Simulation summary

Task: estimate the r2SCAN result for a (001)-oriented surface of La2PtPd2 (Immm, No. 71) (8.0 Å thin film).
Answer: density of states N(E) averaged over approximately EF ± 0.2 eV 0.723 states/eV per atom

Q: What does HSE06 give for a (110)-oriented surface of RuIrCuAl (P4mm, No. 99) (4.0 Å thin film)?
A: The density of states N(E) averaged over approximately EF ± 0.2 eV is 0.519 states/eV per atom.